- ScZrPdZn (P4mm): DFT-r2SCAN calculated band gap Eg 0.00 eV